DFT results

| formula | case | functional | remark | Rh 3d5/2 XPS peak position on a Fermi-referenced binding-energy scale calibrated with one measured line [eV] | binding energy offset of the rhodium 3d5/2 photoemission peak from the substrate's own peak [eV] |
|---|---|---|---|---|---|
| bare (111)-oriented rhodium surface | surface Rh atom (bonded to 9 Rh, and to 2 C of the adsorbate; 0.2 Å above the adsorbate-free surface's top heavy atom) beside intact adsorbed hexafluoroacetylacetone (enol), coverage 1.01 per nm² | RPBE ΔSCF on r²SCAN+rVV10 geometries | its lab check passed, but had no case like this | 307.27 | 0.05 |